Computed values

* amorphous InGaZnO4 of low density (5.53 g/cm³), Ga atom (bonded to 4 O; 2.60 Å from the defect) at interstitial H (charge -1; as a hydroxyl; nearest metals In at 2.6 Å, Ga at 2.6 Å, Ga at 3.1 Å, In at 3.3 Å and Ga at 3.4 Å): DFT (r2SCAN) (remark: such values missed their lab check; a learned potential made the glass; metals trap two of the electrons, and in HSE06 such forms are almost never as stable as charge +1) ⁷¹Ga quadrupole coupling C_Q (eQV_zz/h) -21.0 MHz, electric field gradient asymmetry parameter 0.76